First-principles data

## N on O's site in amorphous InGaZnO4 (cooled at 3 K/ps), at an O site originally bonded to Ga at 1.85 Å, Zn at 1.97 Å, Zn at 2.14 Å, In at 2.21 Å
DFT-r2SCAN results
remark: a learned potential made the glass; not checked against measurements, and a related check on crystals missed; a single hole may be bound too weakly; one site in one model; includes a lasting rearrangement of the glass
effective U of the defect: 0.53 eV

## O vacancy near the nitrided SiO₂/4H-SiC interface (polar faces), in amorphous SiO₂, 5.4 Å from interface 2 (nitrided SiO₂ on C-face 4H-SiC(000-1)), site bonded to 2 Si
TASK results
remark: one site in one model; a lower state of another sort isn't counted; not converged with the cell's size; the same calculation in HSE06 missed its lab check
disproportionation energy U_eff for 2 D^q → D^(q+1) + D^(q−1), q = +1: -0.67 eV